DFT results

compound	space group	theory	result
CsCuCl2	P4/nmm	DFT-LDA	V/N 25 Å^3/atom
BaLa2SnO6	R3	MACE-MPA-0 (machine-learned potential)	heat of formation -2.9 eV/atom